AuY4Se2S in P2/m, No. 10 by r²SCAN -> real part ε1 of the complex permittivity for 633 nm light 0.79, imaginary part of the dielectric function at 633 nm 8.1